Crystal & Space group & measured & Theory & Remark & Heat of formation [eV atom⁻¹] \\
\hline
hexagonal Au2Ba & P6/mmm & - & PBEsol & - & -0.67 \\
W2Co5Mo & Cmmm & - & PBEsol & - & 0.03 \\
cubic sodium wolframate (Na2WO4) & Fd-3m & formation enthalpy = -1544.7 kJ/mol (single crystal, 298.15 K, solution calorimetry) & r2SCAN & doubtful: it includes the strain energy of another functional's geometry & -2.33 \\
monoclinic C2SiTi & Cm & - & PBE & - & -0.13 \\